Within PBEsol on r2SCAN+rVV10 geometries, a hexagonal wurtzite Al0.67Sc0.33N(0001) slab between the Ti-terminated (111) surfaces of two TiN electrodes shorted together (8 cation planes thick, ordered alloy with zigzag chains of the rarer cation, rock-salt TiN strained to fit the film, single domain, with 1/3 O added for each outermost cation at its top interface, polarized away from the top interface) (remark: the same calculation in HSE06 missed its lab check; the electrode is strained by up to 5.6%; an interface reacted; sensitive to spin; carriers spilled into the film in r2SCAN+rVV10, so barriers and fields reflect a pinned band edge, not the interface) is found to have an electron barrier Φe at the interface with negative bound polarization charge of -0.30 eV, a Schottky barrier for electrons ΦBn (P toward the contact) of 1.56 eV, a hole barrier height for polarization directed away from the interface of 3.25 eV and a hole Schottky barrier height with polarization pointing toward the interface of 1.40 eV.